First-principles data

tetragonal TiMnAl2 (P4/mmm, #123) was studied in r2SCAN meta-GGA, where its small-sphere absorption in water over the 400–700 nm range equals 18 μm²/μm³ and its small-sphere absorption in water over the 700–1350 nm range equals 6.4 μm²/μm³. trigonal Rh3Zn2Ga (P-3m1, #164) was studied in r2SCAN meta-GGA, where its occupation n_4d per Rh atom equals 8.6, its occupied Rh 4d band center relative to the Fermi level equals -2.20 eV, its occupation n_3d per Zn atom equals 10, its occupied Zn 3d band center relative to the Fermi level equals -6.89 eV, its occupation n_4s per Ga atom equals 1.2 and its occupied Ga 4s band center relative to the Fermi level equals -7.25 eV. tetragonal YbSe2 (P4/nmm, #129) was studied in r2SCAN meta-GGA, where its worst-axis ρ0λ equals 97.6 ×10⁻¹⁶ Ω m² and its transport spin polarization Pt equals 38 %. CeSmO2Cl2 (P4mm) was studied in HSE06 hybrid DFT (remark: 4f levels left out), where its theoretical smallest direct band-gap energy Eg,dir equals 3.43 eV. trigonal NaAgPuCl6 (P-31c, #163) was studied in r2SCAN+U, where its energy separation between the spin-up and spin-down valence band maxima equals 0.01 eV and its spin splitting between the conduction band edges equals 1.14 eV. Within r2SCAN meta-GGA, orthorhombic ScRhGe (Pnma, #62) is found to have a reflectivity at 450 nm of 46 %, a reflectivity at 550 nm of 50 %, a reflectivity at 633 nm of 45 % and a reflectivity at 650 nm of 46 %. Within HSE06 hybrid DFT, orthorhombic NbTe2 (Fmm2, #42) is found to have a theoretical band gap of 0.0 eV. Experiment gives NbTe2 (phase not stated) a band gap of 0 eV (metallic, no gap). Within r2SCAN meta-GGA, orthorhombic La11Pt4In9 (Cmmm, #65) is found to have a formation enthalpy of -0.9 eV atom⁻¹. RhF4 (P21/c) was studied in r2SCAN+rVV10, where its electric field gradient (EFG) Vzz at rhodium nuclei equals 19.9 ×10²¹ V/m² and its asymmetry parameter of the electric field gradient at Rh equals 0.39. orthorhombic Sc2ZrAg (Imm2, #44) was studied in r2SCAN meta-GGA, where its worst-axis ρ0λ equals 42.5 ×10⁻¹⁶ Ω m². orthorhombic Rb2NiCrSe4 (Fddd, #70) was studied in r2SCAN+rVV10, where its hole effective mass along the b axis equals 1.9 m₀, its m*h,a equals 6.5 m₀ and its mh* (∥ c) equals 24 m₀. orthorhombic Rb7AuO2I2 (Imm2, #44) was studied in r2SCAN+rVV10, where its atomic volume equals 39 Å³ per atom. tetragonal CaGe3 (I4/mmm, #139) was studied in r2SCAN meta-GGA, where its reflectivity at 450 nm equals 63 %, its reflectivity at 550 nm equals 62 %, its reflectivity at 633 nm equals 69 % and its reflectivity at 650 nm equals 70 %. Within r2SCAN meta-GGA, beta-K2CO3 (remark: elastically unstable) is found to have an elastic stiffness C44 of -0.5 GPa, an elastic stiffness C55 of 18.6 GPa, an elastic stiffness C66 of 26.5 GPa, an elastic stiffness C15 of -17.4 GPa, an elastic stiffness C25 of -2.8 GPa and an elastic stiffness C35 of -3.9 GPa. monoclinic Tl2NiPtO6 (C2/m, #12) was studied in r2SCAN+U, where its average QTAIM charge of Tl equals 1.56 e, its average QTAIM charge of Ni equals 1.38 e, its average QTAIM charge of Pt equals 1.65 e and its average QTAIM charge of O equals -1.02 e. Within r2SCAN meta-GGA, Cr2Ni3Pt4 (C2/m) is found to have a shortest Cr–Ni distance of 2.56 Å and a shortest Ni–Pt distance of 2.59 Å. PdZn5 (P-62m) was studied in r2SCAN meta-GGA, where its nearest-neighbour Zn–Zn distance equals 2.66 Å and its shortest Pd–Zn distance equals 2.67 Å. monoclinic C2H7N7O (P21/c, #14) was studied in r2SCAN+rVV10 shifted to the HSE06 gap, where its direct absorption edge (α = 1 μm⁻¹) equals 5.62 eV, its theoretical blueshift of the absorption onset from the bandgap equals 0.16 eV, its direct absorption edge (α = 10 μm⁻¹) equals 5.70 eV, its direct absorption coefficient at 589 nm equals 0.00 per μm and its photovoltaic efficiency limit of a 0.5 μm film from direct optical transitions equals 0.0 %. Within r2SCAN shifted to the HSE06 gap, monoclinic Ca3Si2As4 (C2/c, #15) is found to have a theoretical blueshift of the absorption onset from the bandgap of 0.48 eV, a direct absorption edge (α = 10 μm⁻¹) of 2.35 eV, a direct absorption coefficient at 589 nm of 4.3 per μm and a photovoltaic efficiency limit of a 0.5 μm film from direct optical transitions of 17.5 %. Within HSE06 hybrid DFT, triclinic Y(NH3)Br3 (P-1, #2) is found to have a theoretical band gap of 5.0 eV. Within r2SCAN meta-GGA, orthorhombic TaV3Mo8 (Cmmm, #65) is found to have a shear modulus of 97.0 GPa, an elastic modulus (E) of 257 GPa, a negative ratio of transverse to axial strain of 0.33, a calculated density of 10 g/cc, an inverse volume compressibility of 249 GPa and an elastic anisotropy (universal index) of 0.48. PrPt4In (F-43m) was studied in r2SCAN meta-GGA, where its small-sphere absorption in water over the 400–700 nm range equals 13 μm²/μm³ and its small-sphere absorption in water over the 700–1350 nm range equals 4.5 μm²/μm³. orthorhombic Sr2CoCuSn4 (Amm2, #38) was studied in r2SCAN meta-GGA, where its B0 equals 55 GPa. Within r2SCAN meta-GGA, tetragonal Ta2NbMo5 (I4/mmm, #139) is found to have an electronic density of states at the Fermi level N(EF) of 0.50 per eV per atom.